Mn2SnTiO6 in #146 by mBJ → maximum local spin moment 4.586 μ_B